We ran rev-vdW-DF2 on GaPtSi (space group P4/nmm, #129) (remark: doubtful: it includes the strain energy of another functional's geometry) and found that its E_f is -0.50 eV/atom. When PbNiTh (space group F-43m, #216) is calculated with SevenNet-l3i5 (machine-learned potential), the E_f is -0.47 eV/atom. When a freestanding sheet of Sn₃GeSSe₇ (space group Cm, #8) (1L nanosheet) is calculated with PET-MAD-S 1.6+D3(BJ) (machine-learned potential), the E_f is -0.30 eV/atom. We ran r2SCAN meta-GGA on W₄Ti (space group I4/m, #87) and found that its E_f is -0.07 eV/atom.